| Compound | System | Functional | Remark | NQCC C_Q for ²H [MHz] | ηQ |
|---|---|---|---|---|---|
| amorphous InGaZnO4 | H atom (neighbours Ga at 1.69 Å (which has 4 O), In at 2.23 Å (5 O); nearest O at 2.52 and 2.54 Å) at an O vacancy holding one H (charge +1; as H on metal; the missing O was bonded to 2 In, 1 Ga and 1 Zn; nearest metals Ga at 2.0 Å, In at 2.3 Å, Zn at 2.3 Å, In at 2.4 Å and Zn at 3.3 Å) | LAK on r2SCAN geometries | such values missed their lab check, which had only other elements; a learned potential made the glass | 0.050 | 0.38 |